DFT results

With PET-MAD corrected by r2SCAN, we obtain for Ca2InN (space group Cmcm) (temperature: 1000) a difference between the highest and lowest linear thermal expansion coefficients along the crystallographic axes over 300–1000 K, from molecular dynamics with a DFT-corrected machine-learning potential of 4.8 ppm/°C.